Crystal, Space group, Case, Method, Result
BiSb3Se2Te4, -, "Ti substituting for Sb (site 2 of 3) in a sheet, 1 in 6", HSEsol, cell spin magnetic moment 0.995 μ_B; maximum local spin moment 0.883 μ_B
ordered Mg0.5Cd0.5S, "R3m, rhombohedral", "Br atom occupying a S lattice site (Br_{S}) (next to 1 Cd and 3 Mg), 1 in every 14 substituted", DFT-PBEsol, unit-cell edge length a 4.119 Å; lattice parameter c 19.95 Å; ⟨d⟩ from the doped site to its 4 NNs 2.801 Å; volume change per atom 3.313 %
TaSiC2, "P63mc, hexagonal", -, DFT-PBEsol, unit-cell edge length a 3.204 Å; lattice parameter c 10.98 Å
HfN, "P63/mmc, hexagonal", "S atom occupying a N lattice site (S_{N}), 1-in-18 doping, with -3% equibiaxial strain parallel to (0001)", rev-vdW-DF2, electronic density of states near the Fermi level (within about 0.4 eV) 0.300 states/eV per atom